First-principles data

Compound, Space group, System, Functional, Remark, Substitutional energy [eV]
CaLa2SnN, P2/m, "substitutional P on the N site, 1/6 substitution", GGA-PBEsol, -, 1.4
Ba2BiTaO6, R-3, "W substituting for Ta, 1 in 4", r²SCAN, -, 3.8
Mg6ZrO8, Fm-3m, "S substituting for O (5-fold site), 1 in 32", HSE06, -, 3.6
fergusonite YNbO4, C2/c, "substitutional Na on the Nb site, 1/4 substitution", HSE06, -, 12.7
Ta2VO6, P4_2/mnm, "substitutional Si on the O site (site 1 of 2), 1/24 substitution", r²SCAN, not the ground state, 8.9
orthorhombic Cu2GeSe3, Imm2, "substitutional P on the Se site (next to 3 Cu and 1 Ge), 1/15 substitution", PET-OMat-S (machine-learned potential), -, 0.6
BaSi4O9, P-6c2, "substitutional Zn on the Si site (6-fold site), 1/8 substitution", MACE-MPA-0 (machine-learned potential), -, 7.5
La2TaNbO8, P2, "Zr substituting for La (site 1 of 2), 1 in 4", GAM, doubtful, 2.9
sinoite (Si2N2O), -, "substitutional Ir on the Si site, 1/24 substitution", r²SCAN, doubtful: the cell isn't fully relaxed, 8.5
CuAl2-type FeGe2, -, "substitutional Ta on the Ge site, 1/16 substitution", PET-OMat-S (machine-learned potential), -, -0.1
orthorhombic Ga2Se3, -, "substitutional Cd on the Ga site, 1/18 substitution", r2SCAN+rVV10, -, 0.7
V2GaC, P63/mmc, "Si substituting for Ga, 1 in 8", GAM, -, -0.3
Pd7SnP2, Fmmm, "Au substituting for Pd (12-fold site), 1 in 21", WC, doubtful: it includes the strain energy of another functional's geometry, 0.9
TaSi2, P3_212, "substitutional Li on the Ta site, 1/9 substitution", HSE06, -, 2.6
Ta2Nb3VC3, P3m1, "substitutional Ti on the vanadium site, 1/4 substitution", GGA-PBEsol, -, -0.4
Sr2Ni3AuSb4, C222, "substitutional As on the Sb site (site 1 of 3), 1/12 substitution", GGA-PBEsol, -, -0.2
Hf4TiCN4, I4/m, "substitutional As on the N site, 1/16 substitution", r²SCAN, doubtful, 5.1
ordered Hf0.2Zr0.8Zn, P4/mmm, "substitutional Mo on the Hf site, 1/4 substitution", vdW-DF2, doubtful: it includes the strain energy of another functional's geometry, 1.5
LaAg2Sn, P63/mmc, "Ge substituting for Sn, 1 in 8", GGA-PBEsol, -, 0.6
Ta5B2Si, Fmmm, "substitutional In on the Si site, 1/4 substitution", MS1, doubtful: it includes the strain energy of another functional's geometry, 3.0
VWN2, P3m1, "substitutional Ni on the vanadium site (site 3 of 3), 1/12 substitution", HSE06, -, 3.6
CaTi2O4, Cmcm, "substitutional Sr on the Ca site, 1/6 substitution", PET-OMat-S (machine-learned potential), -, 0.6
HfSn3S2Se6, P2/m, "substitutional Te on the S site, 1/4 substitution", vdW-DF2, doubtful: it includes the strain energy of another functional's geometry, 0.7
C15 NbCr2, -, "substitutional Pb on the Nb site, 1/8 substitution", LAK, doubtful: it includes the strain energy of another functional's geometry, 2.0
BaCu2In, R-3m, "substitutional Ga on the In site, 1/8 substitution", BEEF-vdW, doubtful: it includes the strain energy of another functional's geometry, -0.2
PbCd3SSe3, Pmm2, "Sn substituting for Pb, 1 in 4", SevenNet-0 (machine-learned potential), -, 0.2
Ni2B, I4/mcm, "Sb substituting for Ni, 1 in 16", r²SCAN, -, 2.7
Sr3Ga2GeSi, C2, "substitutional Sb on the Ge site, 1/5 substitution", BEEF-vdW, doubtful: it includes the strain energy of another functional's geometry, -0.3
Sn2Ge4Te7, R-3m, "substitutional In on the Ge site (site 2 of 2), 1/16 substitution", LDA, doubtful: it includes the strain energy of another functional's geometry, -0.6
Ta5Si3, Fmmm, "substitutional Co on the Si site (site 1 of 3), 1/12 substitution", r2SCAN+rVV10, doubtful: it includes the strain energy of another functional's geometry, 1.9
ordered TiNiGe0.75Si1.25, Pm, "substitutional Pt on the Ni site (site 1 of 4), 1/8 substitution", HSE06, -, -0.6
ordered PbS0.5Se0.25Te0.25, Pmm2, "substitutional Bi on the Te site, 1/4 substitution", r²SCAN, doubtful, 1.5